compound, space group, case, theory, remark, result
wurtzite GaN, P63mc, "Ge on N's site, charge +1, spin 1, about C3v symmetry, nucleus: Ga with 4 N at 1.94 to 1.96 Å, 3.75 Å from the atom with the most spin, mean of 3 alike", HSE06, -, quadrupole coupling eQVzz/h of ⁶⁹Ga -4.04 MHz; field-gradient asymmetry η 0.46; net spin on the atom (in its Voronoi cell) -0.002 electrons; net s spin on the atom (in its PAW sphere) -0.001 electrons; net p spin on the atom (in its PAW sphere) -0.002 electrons
β-Ga2O3, C2/m, "Al on Ga's site next to interstitial O, charge -1, spin 1/2, on the Ga site with 6 O at a mean 2.00 Å, about C1 symmetry, nucleus: Ga with 5 O at 1.86 to 1.99 Å, 1.99 Å from the atom with the most spin", DD-PBE0 on HSE06 geometries, this charge is never the stable one, quadrupole coupling eQVzz/h of ⁶⁹Ga -16.8 MHz; net spin on the atom (in its Voronoi cell) -0.010 electrons